First-principles data

Al4B4N4As3P (P-6m2) / PBE+D3(BJ) / ρ_calc: 3.269 g/cm³ / average nearest-neighbor distance ⟨dNN⟩: 1.850 Å / unit cell dimension a: 6.451 Å / c lattice constant: 6.525 Å / average bond length from As to its 3 closest atoms: 1.881 Å / average bond length from P to its 3 closest atoms: 1.806 Å
Sr₂LaTaAs₄(100) surface (C2/m), 7.1 Å thick layer / vdW-DF2 (remark: doubtful: it includes the strain energy of another functional's geometry) / surface energy σ: 1.22 J/m^2
Ta₃WMo₂(010) surface (Amm2), 8.0 Å thick layer / DFT (PBEsol) / surface energy σ: 3.55 J/m^2
GeSi₃(100) surface (Fmm2), slab thickness 7.8 Å, H-passivated / DFT (PBEsol) / distance between the slab's top and bottom atomic planes, not counting H: 5.832 Å / smallest separation between two non-hydrogen atoms: 2.334 Å
BaFe₂Al₉ (P6/mmm), gallium substituting for iron, 1-in-4 replacement / DFT (PBEsol) / density of states N(E) averaged over approximately EF ± 0.4 eV: 0.307 states/eV per atom
Cd₂SSe(112̄0) surface (R3m), 8.4 Å thick layer / AM05 / electron affinity: 4.18 eV
PbO, neutral O vacancy in a sheet, 36-atom cell, O-rich / DFT (r2SCAN) (remark: doubtful: it includes the strain energy of another functional's geometry) / energy of formation: 3.94 eV
Sc₃In₂GaN₆(100) surface (C2/m), 9.7 Å thick layer / DFT (r2SCAN) / electron affinity: 4.12 eV
InGaS₂ (R3m), 2D slab, 1-layer-thick film / PET-OMat-S+D3(BJ) (machine-learned potential) / cleavage energy Ecl: 0.30 J/m^2
zinc blende HfC(110) surface, 3.6 Å thick layer / PET-OMAD-S+D3(BJ) (machine-learned potential) / surface energy σ: 2.31 J/m^2; vs expt.: HfC (phase not stated): mean surface energy = 2.13 J/m² (1723 K, multiphase equilibrium)
Si₇Ge (Cm), neutral silicon monovacancy (site 5 of 7), supercell size: 32 atoms / DFT (r2SCAN) (remark: doubtful: the cell, or its vacuum, may be too small for this result) / mean outward displacement of first-shell atoms from the defect site: 0.206 Å / maximum change in position of a host atom: 0.828 Å
InAlNSb (P3m1), neutral antimony-on-aluminum antisite, 36-atom supercell, referenced to the pure elements / DFT (PBEsol) (remark: doubtful) / energy of formation: 2.03 eV